Simulation summary

Formula	System	Functional	Remark	Result
the reaction Ru(PF3)* → Ru* + PF3* on Ru(0001) precovered with 5.9 P per nm²	1.02 nm² cell	RPBE//rev-vdW-DF2	the surface itself rearranges; the barrier may be too low, as DFT didn't follow the whole path	ETS − EIS, with the adsorbed reactant as initial state 1.38 eV
the reaction MoCl* → Mo* + Cl* on Mo(110) precovered with 14.3 Si per nm²	1.12 nm² cell	RPBE//rev-vdW-DF2	the surface itself rearranges; the barrier may be too high, as the path starts above the reactants' lowest state	ETS − EIS, with the adsorbed reactant as initial state 0.68 eV; reverse activation barrier from the separately adsorbed products 0.46 eV
reaction Rh(Me-amd)(CO)* → Rh(Me-amd)* + CO* on Rh(111)	Me-amd: N,N'-dimethylacetamidinate	rev-vdW-DF2	this method missed its lab check; an earlier saddle may be higher; the top lies below the separated reactants or products	ETS − EIS, with the adsorbed reactant as initial state 0.42 eV